## rubidium hydroxide (space group Cmc21)
r2SCAN results
max. thickness-shear k²: 1.6 %
max. e31,f (clamped film): 0.26 C/m2
highest figure of merit for piezoelectric energy harvesting: 0.87 GPa

## SrCo2O4 (space group P21/m), absolute temperature 600 K
r2SCAN+U results
median vg of heat-carrying phonons along the direction of lowest κ: 2.5 km/s
median heat-carrier lifetime in the least thermally conductive direction: 11 ps